- MgYNi2Si2(11-20) surface (#164), 4.0-Å-thick slab: MGGAC computed bandgap 0.00 eV
- AgHgPS4 (#82): PBEsol CBM effective mass 0.24 m_e
- Sn3GeSi6 (#8): r2SCAN lattice constant a 13.61 Å, b-axis length 4.086 Å, c 10.05 Å
- U2N2Te (#139): LDA net spin moment 0.79 μB per atom
- Sc2Rh4ZnGa (P4/mmm), neutral Sc-on-Ga antisite, 32-atom cell, from the pure elements: HSE06 (remark: doubtful: it includes the strain energy of another functional's geometry) formation energy E_f 0.03 eV
- ditantalum silicide(100) surface (#62), 6.7-Å-thick slab: r2SCAN work function φ 3.61 eV
- Ti6O (Cmmm), (010) surface, 12.2 Å film: WC (remark: doubtful: it includes the strain energy of another functional's geometry) γ_surf 2.88 J/m²
- CoCu2Al2 (#107): PBEsol incompressibility 149 GPa
- Sc4Pt2PdCu (#166), point defect Ga_Pt, 1 in every 8 substituted: PET-OMat-S (machine-learned potential) substitutional energy 1.29 eV
- Pt5TlP (P4/mmm): r²SCAN+rVV10 density of states within about 0.4 eV of the Fermi energy 0.237 states/eV per atom
- Hf2Ni2Zn3(100) surface (#12), 12.3-Å-thick slab: r2SCAN work function φ 3.85 eV
- TiCrC (R3m), (11-20) surface, 10.3 Å film: WC work function φ 3.31 eV